Calculated properties

At the r²SCAN+rVV10 level, the reaction H2Se(g) → SeH* + H* (dissociative adsorption) at the two atoms of one dimer (bare Si and bare Si) on otherwise Cl-covered Si(001)-2×1 (2.36 nm² cell) shows a d(Se–Si) at the TS (bond formed) of 2.47 Å, a d(H–Si) at the TS (bond formed) of 2.26 Å, a R(Se-H) in the transition-state geometry, bond broken of 1.59 Å and a minimum possible magnitude of the imaginary frequency at the saddle point of 280 1/cm.